DFT results

Zr2N [P-3m1], (10-10) surface, 8.5 Å film; LDA; WF 2.53 eV
orthorhombic CuLa3 [Imm2, No. 44], (100) slab, 7.2 Å film; HISS; WF 2.89 eV
monoclinic In2ZnPd8 [C2/m, No. 12], (110) slab, 11.7 Å film; r2SCAN+SOC; WF 4.45 eV
AlCu [P21/m], (010) surface, 6.0 Å film; HSE06 (remark: doubtful); WF 4.63 eV
hexagonal GaCu2Zr [P6_3/mmc, No. 194], (10-10) slab, 7.2 Å film; r²SCAN; WF 3.86 eV
Y2PtTe [R-3m], (11-20) surface, 8.2 Å film; PBEsol; WF 3.54 eV
tetragonal RuNb4Ta5 [P4/mmm, No. 123], (110) slab, 9.1 Å film; HSE06; WF 4.65 eV
MgCoGa2, (010) film, about 7 Å thick (on the ordered crystal's own axes), with In for the outermost Ga; LDA; WF 4.35 eV
TiV2C2, (11-20) film, about 7 Å thick (on the ordered crystal's own axes), with Cr for the outermost Ti; LDA; WF 4.19 eV
InAg, (100)-oriented slab, about 13 Å thick (on the ordered crystal's own axes), with Bi for the outermost In; LDA; WF 4.45 eV
Mg3PtAu2 [P4/mmm], (110) surface, 4.5 Å film; r2SCAN+SOC; WF 3.86 eV
orthorhombic Ga5Cu2Ba [Immm, No. 71], (010) slab, 17.7 Å film; r2SCAN+SOC; WF 4.01 eV
monoclinic AgPd8Te2 [C2/m, No. 12], (110) slab, 7.8 Å film; HSE06; WF 4.64 eV
monoclinic NiRuMo [P2_1/m, No. 11], (010) slab, 8.4 Å film; HSE06; WF 4.78 eV
tetragonal GaInPd2Ca [P4/nmm, No. 129], (100) slab, 8.7 Å film; r²SCAN; WF 3.87 eV
hexagonal Zr4SiC2P [P-6m2, No. 187], (11-20) slab, 6.7 Å film; r2SCAN+SOC; WF 3.08 eV